crystal & space group & system & method & remark & average distance from the V site to its 6 nearest neighbors [Å] \\
\hline
VTaO5 & P21/m, #11 & same cell size and shape as TaNbO5 & PBE & doubtful & 1.996 \\
V2TaN3 & Cm, #8 & - & r²SCAN & - & 2.114 \\
HfV2IrO8 & C2/m & - & PBE & - & 1.929 \\
V2AgLiO4 & P2/m, #10 & - & PBE & - & 2.030 \\